With DFT (r2SCAN), we obtain for the (0001) surface of Hf2Ta2C3 (R-3m) (slab: large) a ΔE_O* (r2SCAN) of -2.45 eV.
Calculations on the (023) surface of Fe6Ga5 (C2/m) with DFT (r2SCAN) yield a ΔE_O* (r2SCAN) of -0.934 eV.
Calculations on the alpha-Co2Si (013) surface with DFT (r2SCAN) yield a ΔE_O* (r2SCAN) of -0.17 eV.
Calculations on the (100) surface of TiCoNi2 (Amm2) with DFT (r2SCAN) yield a ΔE_O* (r2SCAN) of -1.494 eV.
With DFT (r2SCAN), we obtain for the CaCu5-type YFe5 (10-10) surface (P6/mmm, no. 191) a ΔE_O* (r2SCAN) of -2.759 eV.
With DFT (r2SCAN), we obtain for the (110) face of CeNi2Cu2Al intermetallic (Cmmm, no. 65) a ΔE_O* (r2SCAN) of -2.60 eV, a ΔE_C* (r2SCAN) of 2.06 eV and a r2SCAN adsorption energy of C relative to that of O of 4.656 eV.
With DFT (r2SCAN), we obtain for the (110) surface of MnFeP2 (Pmc21) a ΔE_O* (r2SCAN) of 0.55 eV.
Calculations on the (210) face of hafnium molybdenum silicide (HfMoSi) (Pnma, no. 62) with DFT (r2SCAN) yield a ΔE_O* (r2SCAN) of -2.211 eV.
Calculations on the (10-12) face of yttrium hafnium nitride (YHf2N3) (P-3m1, no. 164) (slab: large) with DFT (r2SCAN) yield a ΔE_O* (r2SCAN) of -1.54 eV.
With DFT (r2SCAN), we obtain for the (001) surface of La2Au5Sn3 (C2/c) a ΔE_O* (r2SCAN) of -0.421 eV, a *OOH adsorption energy ΔE from r2SCAN of 2.15 eV and a r²SCAN adsorption energy difference ΔE_O − ΔE_OOH of -2.57 eV.
With DFT (r2SCAN), we obtain for the (110) face of Y2PdIn intermetallic (Fm-3m, no. 225) (slab: large) a ΔE_O* (r2SCAN) of -2.604 eV.
Calculations on the (0001) surface of MnPtAl (P63/mmc) (slab: large) with DFT (r2SCAN) yield a ΔE_O* (r2SCAN) of 0.914 eV.
Calculations on the (010) surface of CoPd2Te2 (Ibam) with DFT (r2SCAN) yield a ΔE_O* (r2SCAN) of 2.32 eV, a *CO adsorption energy ΔE from r2SCAN of -0.38 eV and a r²SCAN adsorption energy difference ΔE_O − ΔE_CO of 2.703 eV.
Calculations on the (10-12) face of Ho2RuIr3 intermetallic (P6_3/mmc, no. 194) with DFT (r2SCAN) yield a ΔE_O* (r2SCAN) of -1.97 eV, a *CO adsorption energy ΔE from r2SCAN of -3.25 eV and a r²SCAN adsorption energy difference ΔE_O − ΔE_CO of 1.28 eV.
Calculations on the (112) face of BaAuSn3 intermetallic (I4mm, no. 107) with DFT (r2SCAN) yield a ΔE_O* (r2SCAN) of -0.007 eV, a *OOH adsorption energy ΔE from r2SCAN of 2.86 eV and a r²SCAN adsorption energy difference ΔE_O − ΔE_OOH of -2.87 eV.
With DFT (r2SCAN), we obtain for the (101) face of ScNiSn intermetallic (Pnma, no. 62) a ΔE_O* (r2SCAN) of -2.20 eV, a ΔE_C* (r2SCAN) of 1.86 eV and a r2SCAN adsorption energy of C relative to that of O of 4.06 eV.
Calculations on the (100) face of rhodium antimonide (RhSb2) (P2_1/c, no. 14) with DFT (r2SCAN) yield a ΔE_O* (r2SCAN) of 1.01 eV, a ΔE_C* (r2SCAN) of 4.33 eV and a r2SCAN adsorption energy of C relative to that of O of 3.314 eV.
With DFT (r2SCAN), we obtain for the (201) face of lithium titanium oxide (LiTi3O6) (Cm, no. 8) a ΔE_O* (r2SCAN) of -1.158 eV, a *OOH adsorption energy ΔE from r2SCAN of 2.01 eV and a r²SCAN adsorption energy difference ΔE_O − ΔE_OOH of -3.17 eV.
Calculations on the (10-10) face of LuFe2 intermetallic (P6_3/mmc, no. 194) with DFT (r2SCAN) yield a ΔE_O* (r2SCAN) of -3.021 eV.
With DFT (r2SCAN), we obtain for the (0001) face of zirconium iron germanide (Zr2Fe3Ge) (P6_3/mmc, no. 194) a ΔE_O* (r2SCAN) of -2.274 eV.
With DFT (r2SCAN), we obtain for ZrOs2 intermetallic (P6_3/mmc, no. 194) a ΔE_O* (r2SCAN) of -2.739 eV.
With DFT (r2SCAN), we obtain for the (10-10) surface of Ta3SiC2 (P63/mmc) a ΔE_O* (r2SCAN) of -1.515 eV.
With DFT (r2SCAN), we obtain for the Mn5GeB2 (001) surface (I4/mcm, no. 140) a ΔE_O* (r2SCAN) of -1.08 eV, a ΔE_N* (r2SCAN) of -1.55 eV and a r2SCAN adsorption energy of N relative to that of O of -0.473 eV.
With DFT (r2SCAN), we obtain for the (112) face of CaAl4 intermetallic (I4/mmm, no. 139) a ΔE_O* (r2SCAN) of -2.036 eV.
Calculations on the (010) face of nickel palladium telluride (NiPd2Te2) (Ibam, no. 72) (slab: large) with DFT (r2SCAN) yield a ΔE_O* (r2SCAN) of 2.48 eV, a *CO adsorption energy ΔE from r2SCAN of -0.25 eV and a r²SCAN adsorption energy difference ΔE_O − ΔE_CO of 2.731 eV.
Calculations on the (010) surface of Nb3V (Cmcm) with DFT (r2SCAN) yield a ΔE_O* (r2SCAN) of -2.692 eV.
With DFT (r2SCAN), we obtain for the (115) surface of TaNi15Sb4 (P4/mmm) a ΔE_O* (r2SCAN) of -1.37 eV, a ΔE_N* (r2SCAN) of -0.81 eV and a r2SCAN adsorption energy of N relative to that of O of 0.567 eV.
Calculations on the Ti3SiC2 MAX phase (10-10) surface with DFT (r2SCAN) yield a ΔE_O* (r2SCAN) of -1.901 eV.
With DFT (r2SCAN), we obtain for the (110) face of ruthenium iron silicide (Ru2FeSi) (Fm-3m, no. 225) a ΔE_O* (r2SCAN) of -0.39 eV, a ΔE_N* (r2SCAN) of -0.90 eV and a r2SCAN adsorption energy of N relative to that of O of -0.512 eV.
With DFT (r2SCAN), we obtain for the (01-18) surface of Ti2CN (R-3m) a ΔE_O* (r2SCAN) of -0.252 eV.